Simulation summary

When B substituting for C in Mg2Rh6C in Fm-3m (1 in 4) is calculated with r²SCAN, the density of states within about 0.4 eV of the Fermi level is 0.723 states/eV per atom.